DFT results

r²SCAN predicts that RuP4 (P21/c) has a net magnetic moment μ of 0.00 Bohr magnetons per atom. r²SCAN with the gap of HSE06, with independent particles predicts that Sr4Ti3O10 (I4/mmm) has a largest principal refractive index in the long-wavelength limit of 2.16 and an oscillator energy in the single-oscillator model of refractive index dispersion of 7.5 eV. Meep, on r²SCAN predicts that ZrNb2C3 (P-3m1) has a polarization extinction ratio (PER) of the wire grid at 365 nm of 38.1 dB and a WGP transmittance at 365 nm of 60 %. HSE predicts that TlIn3S5 (C2/m, monoclinic) has a computed smallest direct gap of 2.64 eV. r²SCANh predicts that BaTiNb4O13 (Cmcm) has a ΔE_f of -3.07 eV atom⁻¹. r²SCAN+U gives Mn5V4O12 (C2/c, monoclinic) a ΔE_f of -2.29 eV atom⁻¹. HSE06 with spin-orbit coupling where it matters, averaged at 300 K, over all directions gives Ag2HgSnSe2S2 (C2, monoclinic) an average hole effective mass (HSE06) of 0.84 m_e. r²SCAN predicts that PuIn2Bi (P4/mmm, tetragonal) has a bulk elastic modulus of 52 GPa. r²SCAN predicts that IrAl3 (P63/mmc) has a current spin polarisation (positive for majority spin) of 0.00 %, an ω_p,min over all directions of 3.36 eV, a largest principal plasma frequency of 3.60 eV, a ρ × λ of 27.6 10⁻¹⁶ Ω m², a product of bulk resistivity and mean free path along the most favourable axis of 19.7 10⁻¹⁶ Ω m² and a worst-axis ρλ product of 34.5 10⁻¹⁶ Ω m². r²SCAN predicts that Ag2ZnSnSeS3 (Cm, monoclinic) has a net magnetic moment μ of 0.00 Bohr magnetons per atom. r²SCAN predicts that AcPt2Zn4 (P4_2/mnm, tetragonal) has a volume of 18.2 Å³/atom. AMSET without the carriers' screening of phonons (r²SCAN's bands fitted to HSE06's, with spin-orbit coupling) gives BaLaCuTe3 (Pnma, orthorhombic) a Fröhlich scattering fraction for electrons in the impurity-free crystal at 900 K of 97 %, a ratio of the maximum n-type power factor along the best axis to the worst-axis power factor at the same carrier concentration (AMSET, 900 K) of 5.7, a peak n-type thermoelectric power factor S²σ at 900 K along the most favorable axis, from AMSET of 9.5 μW/(cm K²), an electrical conductivity σ calculated with AMSET for 10¹⁹ cm⁻³ electron doping at 900 K of 16 S/cm and an electron drift mobility μ computed using AMSET at a carrier density of 10¹⁹ cm⁻³ and 900 K of 10 cm2/V·s.